DFT results

Hg₂SiSe₃S (space group P1, triclinic); WC (remark: doubtful: it includes the strain energy of another functional's geometry); mixing enthalpy with respect to I4̄ Hg₂SiS₄ and I4̄ Hg₂SiSe₄ 1.881 meV per atom